PdIrHf (Cmcm) by WC => calculated band gap 0.0 eV
Ga₃InNSb₃ (P3m1) by r2SCAN-L => calculated band gap 0.0 eV